{"formula": "Hf4 Pd1(110)", "sg": "I4/mmm, tetragonal", "case": "6.8 Å thick", "xc": "r2SCAN meta-GGA", "average nearest-neighbor distance [Å]": 2.862, "height difference between the highest and lowest nuclei in the film [Å]": 4.383, "closest atom–atom distance [Å]": 2.759}
{"formula": "Ga3 Mg4 Pt2", "case": "(100)-oriented film, approximately 14 Å thick, indexed in the ordered unit cell, with Al on the outermost Mg sites", "xc": "SCAN+rVV10", "work function Φ [eV]": 4.27}
{"formula": "bunsenite (nickel(II) oxide)", "xc": "r2SCAN meta-GGA", "remark": "not the ground state", "density of electronic states g(E) within roughly 0.4 eV on either side of the Fermi level [states/eV per atom]": 0.021, "largest local spin magnetic moment μ_spin [Bohr magnetons]": 1.694, "experimental value": "ordered moment = 2 μB (rock salt, for Ni)"}
{"formula": "Fe3 La2", "sg": "P-3m1, trigonal", "xc": "DFT (PBEsol)", "softest optical mode frequency at q = 0 (negative if unstable) [cm-1]": 39.45}
{"formula": "Cu8 Pd1", "case": "(100)-oriented film, ≈12-Å-thick layer, film plane {110} in the underlying cubic frame, outermost Cu exchanged for Ag", "xc": "WC", "computed Eg [eV]": 0.00}
{"formula": "Bi1 Sb1 Sn1 Te4", "case": "neutral Sn_{Sb} center in a sheet, 28-atom supercell", "xc": "r2SCAN meta-GGA", "remark": "doubtful", "work function Φ [eV]": 5.04}
{"formula": "Ge1 Si1 Ti2 Zr2", "sg": "P4mm, tetragonal", "case": "neutral Ti_{Zr} center (next to 1 Ge and 4 Si), 24-atom host supercell, chemical potentials taken from the elemental phases", "xc": "PET-OMAD-S (machine-learned potential)", "E_form [eV]": 0.61}
{"formula": "Al1 Cr1 Mn1", "sg": "I4mm, tetragonal", "xc": "r2SCAN+rVV10", "density of electronic states g(E) within roughly 0.4 eV on either side of the Fermi level [states/eV per atom]": 0.581}